formula & case & functional & remark & E$_a$ for permeation (highest transition state on the easiest route through the glass vs. the free gas) [eV] & diffusion barrier (highest point on the lowest-barrier path through the glass, relative to the lowest-energy site) [eV] \\
\hline
hydrogenated amorphous silicon nitride (SiN:H) with 20% H (modelled as Si44N62H26) & one N2 molecule, at one cell's bottleneck, in a ring of 8 Si and 8 N atoms, centred 1.37 Å from the nearest atom of the undisturbed glass, closest contact N to H 2.02 Å & PBE0-D3(BJ) on r2SCAN+rVV10 geometries & not checked against measurements; the glass is a bond-switching model; for the intact gas, which may also react with the glass & 2.00 & 1.93 \\